Simulation summary

rhombohedral ordered Sn₁.₅Si₁.₅N₄ in R3, rhombohedral by PET-OMAD-S (machine-learned potential) => elastic modulus C44 66.41 GPa, Poisson's ratio (Voigt–Reuss–Hill average) 0.322, estimated Vickers hardness (empirical correlation) 10.59 GPa, polycrystalline longitudinal sound velocity 7.038 km/s, polycrystalline transverse sound velocity 3.608 km/s, Θ_D (elastic) 523.3 K
TaNb2AsO10 in Pm by r2SCAN => formation energy from the elements -2.43 eV/atom